- Sr2PtZn(100) surface [P2_1/m], 11.5 Å thick: vdW-DF2 (remark: doubtful) mean density of states in a window of roughly ±0.2 eV centred on EF 0.486 states/eV per atom
- MgHfNiZn(110) surface [F-43m], 6.7 Å thick: DFT (LDA) mean density of states in a window of roughly ±0.2 eV centred on EF 0.839 states/eV per atom
- TiPo(10-10) surface [P6_3/mmc], 12.9 Å thick: MS1 mean density of states in a window of roughly ±0.2 eV centred on EF 0.851 states/eV per atom
- TiTaWAl(110) surface [F-43m], 6.7 Å thick: DFT (PBEsol) mean density of states in a window of roughly ±0.2 eV centred on EF 0.705 states/eV per atom